DFT results

Calculations on BAl₂Sb₃ (P3m1) with vdW-DF-C09 (remark: doubtful) yield a density of states within about 0.2 eV of the Fermi energy of 0.030 states/eV per atom. With PW91, we obtain for TiCr₂MoN₄ (Pmm2) a density of states within about 0.2 eV of the Fermi energy of 0.466 states/eV per atom. Calculations on SnGe (P3m1) ((0001) biaxial strain, ε = -2.4%) with AM05 yield a density of states within about 0.2 eV of the Fermi energy of 0.127 states/eV per atom. With r2SCAN, we obtain for Ti₂PtNiSi₄ (Pm) a density of states within about 0.2 eV of the Fermi energy of 0.556 states/eV per atom. Calculations on PtGe (P6₃/mmc) with r2SCAN yield a density of states within about 0.2 eV of the Fermi energy of 0.406 states/eV per atom and a mean Fermi velocity ⟨v_F⟩ of 8.750 10⁵ m/s. Calculations on AuIn₄ (Ccce) (+2% biaxial strain parallel to (010), zero out-of-plane strain) with vdW-DF2 yield a density of states within about 0.2 eV of the Fermi energy of 0.517 states/eV per atom and an average in-plane stress (tensile positive) of 0.894 GPa. Calculations on Cu2GaAl2 (P3m1) (at 4 GPa) with PBEsol yield a density of states within about 0.2 eV of the Fermi energy of 0.281 states/eV per atom. With PW91, we obtain for GaAlNAs (Pmm2) (+1.5% strain along [100], no Poisson relaxation) (remark: doubtful) a density of states within about 0.2 eV of the Fermi energy of 0.111 states/eV per atom. Calculations on TaMoN (P4/nmm) ((110) biaxial strain, ε = -0.75%) with LDA yield a density of states within about 0.2 eV of the Fermi energy of 0.258 states/eV per atom. When unstrained Cu2MnSn (Heusler, Fm-3m) is measured, the ordered moment is 4.1 μB (for Mn). Calculations on Cu₂MnSn (Cmcm) ((100) biaxial strain, ε = -0.75%) with optB88-vdW yield a density of states within about 0.2 eV of the Fermi energy of 0.517 states/eV per atom, a spin polarisation near the Fermi level of -26.35 % and a maximum site-projected spin moment of 3.360 μB. Calculations on TaNb₃Se₆ (Pm) ((001) biaxial strain, ε = +1%) with PBE yield a density of states within about 0.2 eV of the Fermi energy of 0.497 states/eV per atom, a strain energy per atom of 1.612 meV atom⁻¹ and an average in-plane stress (tensile positive) of 1.125 GPa. With PBE, we obtain for SnTiC2 (R-3m) (at 1.5 GPa) a density of states within about 0.2 eV of the Fermi energy of 0.227 states/eV per atom and a mean Fermi velocity ⟨v_F⟩ of 5.173 10⁵ m/s.